First-principles data

formula	case	method	remark	result
gas-phase reaction AlMe2(NC4H8) → AlMe2 + NC4H8	NC4H8: pyrrolidino	a collision-limit estimate on ωB97M-V//PBE0-D3(BJ)	not checked against measurements	log10 of an upper bound on the high-pressure rate constant in s⁻¹ (200 °C) -24.8; log10 of an upper bound on the high-pressure rate constant in s⁻¹ (300 °C) -17.1; log10 of an upper bound on the high-pressure rate constant in s⁻¹ (400 °C) -11.7
reaction AlH(acac)* → Al(acac)* + H* on Al-terminated RuAl(100)	acac: acetylacetonate	harmonic transition-state theory on r2SCAN+rVV10//rev-vdW-DF2	the same calculation in rev-vdW-DF2 missed its lab check on barriers	log10 of the forward rate constant in s⁻¹ (200 °C) -2.4; log10 of the forward rate constant in s⁻¹ (300 °C) 0.4; log10 of the forward rate constant in s⁻¹ (400 °C) 2.4; log10 of the backward rate constant in s⁻¹ (300 °C, per site at unit coverages) 8.9
amorphous oxide of In and Zn in the atomic ratio 1:1	In atom (bonded to 5 O and 1 H; to 5 O without the defect; 1.84 Å from the defect) at interstitial H (charge -1; as H on metal; nearest metals Zn at 1.7 Å, In at 1.8 Å, Zn at 2.5 Å, In at 2.8 Å and Zn at 3.3 Å)	r2SCAN	such values missed their lab check, which had only other elements; a learned potential made the glass; usually not the lowest form at this charge	quadrupole coupling C_Q of ¹¹⁵In 318 MHz; field-gradient asymmetry η 0.69
(0001) face of beta-Si3N4 bearing 6.0 NH2 and 6.0 NH species per square nanometre	N atom (in AlCl2H5HfN3; bonded to 2 H and Hf) of the adsorbed product of the step Hf-N-H* + AlCl3 → Hf-N-AlCl2* + HCl (earlier: HfCl4 binds at N-H and loses Cl as HCl, then NH3 replaces the grafted group's Cl with NH2, releasing HCl (three times)), coverage 0.67 per nm²	r2SCAN on r2SCAN+rVV10 geometries	the product may have lower forms	Bader charge of N (ground state) -1.37 e; Bader charge of N (with the core hole, counting its charge) -1.24 e; adsorbate's gain of Bader electrons with the core hole (which overstates the charge transfer) 0.19
densified a-SiO2 with one extra Cu atom	charge +2, mean over cells' lowest sites	r2SCAN	this method missed its lab check; the glass is a bond-switching model	distance from Cu to its nearest atom 1.96 Å
Ge dangling bond back-bonded to three Ge atoms near the GeO2/Ge(001) interface	1.5 Å into the Ge from interface 2, total charge 0, reaction: Ge• + H2 → Ge-H + H	RPBE	one path at one site in one model; the released atom ends up bonded, not free; not checked against measurements	energy of the initial state relative to the neutral dangling bond alone and H2 in the gas 0.66 eV; energy of the transition state relative to the neutral dangling bond alone and H2 in the gas 1.94 eV; reaction energy from separated reactants to separated products 2.12 eV
β-molybdenum disilicide	zinc in an interstitial position, with the pure elements as reservoirs	rev-vdW-DF2 with HSE06 band edges	an unsure finite-size correction; a lower state may be missing; not checked against measurements	formation energy with Fermi level in mid gap 6.30 eV; most stable charge with Fermi level in mid gap 2 e
180° (110) wall between ferroelectric domains of Pca21 orthorhombic ZrO2	with the tetragonal pattern reversed and the polar layers in register	LDA on r2SCAN+rVV10 geometries	not checked against measurements	wall energy 151.4 mJ/m²; barrier for the whole wall to move one step (with oxygen staying in its cation tetrahedron) 474.4 mJ/m²
α-cristobalite SiO2(101) with 4.9 Q³ silanols/nm²	surface O atom (bonded to H and Si, and to Zr of the adsorbate; level with the adsorbate-free surface's top heavy atom) beside intact adsorbed ZrI4, coverage 0.61 per nm²	HSE06 ΔSCF on r2SCAN+rVV10 geometries	its lab check passed, but had no case like this	core-level O 1s binding energy (from the vacuum level of the adsorbate-free surface, calibrated to one measured line) 539.02 eV; core-level O 1s binding-energy shift (relative to the substrate's own line) 1.07 eV
the reaction SiI2N(C(CH3)(NCH(CH3)2))(CH(CH3)2)* → SiIN(C(CH3)(NCH(CH3)2))(CH(CH3)2)* + I* on Si-terminated NiSi2(111)	-	optB88-vdW//rev-vdW-DF2	not checked against measurements	reaction energy (each species adsorbed separately) -0.53 eV
chain-C6 adsorbed on Al/Co-terminated CoAl(110)	chain-C6: a chain of bare carbon atoms	rev-vdW-DF2	-	shortest bond from adsorbate C to surface Co 1.83 Å; shortest bond from adsorbate C to surface Al 2.44 Å; longest C-C bond length within the adsorbate 1.32 Å
amorphous In-Ga-Zn-O (In:Ga:Zn = 10:1:1)	O atom (bonded to 3 In at 2.08 to 2.25 Å), defect-free, quenched sample 4	r2SCAN	such values missed their lab check; a learned potential made the glass	quadrupole coupling C_Q of ¹⁷O 3.75 MHz; field-gradient asymmetry η 0.09